formula; space group; case; theory; result
LaYZn2As2O2; P21/m; 2 + 2 superlattice; r²SCAN; "onset of strong absorption (10 per μm) 2.537 eV; reflectance at 589 nm 32.08 %; refractive index at 589 nm 3.612; extinction coefficient at 589 nm 0.026; refractive index at 193 nm 1.455; extinction coefficient at 193 nm 1.886"
LiSeAsS; Pm; -; revPBE0; "onset of strong absorption (10 per μm) 1.083 eV; refractive index at 589 nm 4.340; refractive index at 193 nm 1.935; extinction coefficient at 193 nm 1.769"
rhombohedral RbCN; R3m; -; mTASK; "onset of strong absorption (10 per μm) 8.194 eV; reflectance at 589 nm 3.472 %; refractive index at 589 nm 1.458; extinction coefficient at 589 nm 0.000; refractive index at 193 nm 1.589; extinction coefficient at 193 nm 0.000"
trigonal Rb6TeSe5; P31m; -; LDA; "onset of strong absorption (10 per μm) 2.247 eV; reflectance at 589 nm 23.55 %; refractive index at 589 nm 2.872; extinction coefficient at 589 nm 0.190; refractive index at 193 nm 1.228; extinction coefficient at 193 nm 1.268"
orthorhombic ordered Sn0.5Ge0.5O2; Cmmm; -; PBEsol; "onset of strong absorption (10 per μm) 3.568 eV; reflectance at 589 nm 15.40 %; refractive index at 589 nm 2.282; extinction coefficient at 589 nm 0.133; refractive index at 193 nm 2.411; extinction coefficient at 193 nm 0.656"
MgTe; Fm-3m; -; HSE06; "onset of strong absorption (10 per μm) 3.200 eV; reflectance at 589 nm 24.97 %; refractive index at 589 nm 2.998; extinction coefficient at 589 nm 0.000; refractive index at 193 nm 1.925; extinction coefficient at 193 nm 2.834"
Al2SeSCl2; Pm; -; r²SCAN+D3(BJ); "onset of strong absorption (10 per μm) 5.022 eV; reflectance at 589 nm 12.19 %; refractive index at 589 nm 2.072; extinction coefficient at 589 nm 0.000; refractive index at 193 nm 2.757; extinction coefficient at 193 nm 1.616"
monoclinic Y2C3N6; C2/m; -; mBEEF; "onset of strong absorption (10 per μm) 4.390 eV; reflectance at 589 nm 13.63 %; refractive index at 589 nm 2.171; extinction coefficient at 589 nm 0.000; refractive index at 193 nm 2.237; extinction coefficient at 193 nm 1.416"
Zr2HfGeO8; I-4; 1 + 1 superlattice; DD-RSH-CAM; "onset of strong absorption (10 per μm) 7.320 eV; reflectance at 589 nm 11.15 %; refractive index at 589 nm 2.002; extinction coefficient at 589 nm 0.000; refractive index at 193 nm 2.358; extinction coefficient at 193 nm 0.000"
tetragonal Ga2SSe2; I41md; -; RS-DDH; "onset of strong absorption (10 per μm) 3.950 eV; reflectance at 589 nm 16.96 %; refractive index at 589 nm 2.400; extinction coefficient at 589 nm 0.000; refractive index at 193 nm 2.682; extinction coefficient at 193 nm 1.675"
monoclinic AgCuCdSnSe2S2; C2; 1 + 1 superlattice; revPBE0; "onset of strong absorption (10 per μm) 1.921 eV; reflectance at 589 nm 24.88 %; refractive index at 589 nm 2.875; extinction coefficient at 589 nm 0.542; refractive index at 193 nm 2.337; extinction coefficient at 193 nm 1.241"
tetragonal Y2TaNbO8; I-4; 1 + 1 superlattice; MN12-SX; "onset of strong absorption (10 per μm) 6.189 eV; reflectance at 589 nm 11.89 %; refractive index at 589 nm 2.053; extinction coefficient at 589 nm 0.000; refractive index at 193 nm 2.736; extinction coefficient at 193 nm 0.221"
SrZnPF; P4/nmm; -; HSE06; "onset of strong absorption (10 per μm) 3.574 eV; reflectance at 589 nm 20.59 %; refractive index at 589 nm 2.661; extinction coefficient at 589 nm 0.001; refractive index at 193 nm 1.329; extinction coefficient at 193 nm 2.693"
trigonal K6OSeS; P-3m1; 2 + 2 superlattice; HSE06; "onset of strong absorption (10 per μm) 3.964 eV; reflectance at 589 nm 9.490 %; refractive index at 589 nm 1.890; extinction coefficient at 589 nm 0.000; refractive index at 193 nm 2.371; extinction coefficient at 193 nm 1.278"
trigonal Mg4ZnHgAs4; P3m1; 1 + 1 superlattice; HSEsol; "onset of strong absorption (10 per μm) 1.866 eV; reflectance at 589 nm 41.20 %; refractive index at 589 nm 4.373; extinction coefficient at 589 nm 0.937; refractive index at 193 nm 1.242; extinction coefficient at 193 nm 2.623"
rhombohedral chromium dioxide; R3m; -; r²SCAN+rVV10; "onset of strong absorption (10 per μm) 1.607 eV; reflectance at 589 nm 51.52 %; refractive index at 589 nm 5.296; extinction coefficient at 589 nm 2.013; refractive index at 193 nm 2.068; extinction coefficient at 193 nm 1.929"